Simulation summary

As2BaO6 (space group P-31m, trigonal) was studied in HSE06 hybrid DFT, where its formation energy equals -1.8 eV per atom.

Li4Ge9O20 (space group I41/a) was studied in r2SCAN+U, where its formation energy equals -2.0 eV per atom.

CoMoN2 (space group P63/mmc, hexagonal) was studied in r2SCAN meta-GGA, where its formation energy equals -0.4 eV per atom.

ScRhO3 (space group R3c) was studied in r2SCAN+rVV10, where its formation energy equals -2.4 eV per atom.

Se2Si (space group I-42d, tetragonal) was studied in HSE06 hybrid DFT, where its formation energy equals -0.5 eV per atom. Experimentally, Se2Si (phase not stated) has a formation enthalpy of -177.6 kJ/mol (single crystal, 298.15 K, fluorine combustion calorimetry).

Within r2SCAN meta-GGA, In2Se2Te3 (space group Cc, monoclinic) is found to have a formation energy of -0.4 eV per atom.

Cs2SiTe3 (space group C2/m, monoclinic) was studied in r2SCAN+rVV10, where its formation energy equals -0.8 eV per atom.

Within r2SCAN meta-GGA, Ge2ScTh (space group Pmmn, orthorhombic) is found to have a formation energy of -0.8 eV per atom.

HgGaAlSiAs4 (space group I-4) was studied in HSE06 hybrid DFT, where its formation energy equals -0.3 eV per atom.

NaSbSeTe (space group R3m, rhombohedral) was studied in r2SCAN+rVV10, where its formation energy equals -0.6 eV per atom.

HfZr2C2 (space group R-3m) was studied in r2SCAN meta-GGA, where its formation energy equals -0.9 eV per atom.

Within HSE06 hybrid DFT, Cu3Ge3P6Sn2 (space group I-43m, cubic) is found to have a formation energy of -0.1 eV per atom.

Sr2AuScO4 (space group Imma) was studied in r2SCAN meta-GGA, where its formation energy equals -2.7 eV per atom.

Within r2SCAN meta-GGA, C4OScZr4 (space group I4/m, tetragonal) is found to have a formation energy of -1.5 eV per atom.

AsCuLuPZn (space group P3m1, trigonal) was studied in r2SCAN meta-GGA, where its formation energy equals -0.8 eV per atom.

Bi2PTe3IBr2 (space group P31m) was studied in rev-vdW-DF2, where its formation energy equals -0.3 eV per atom.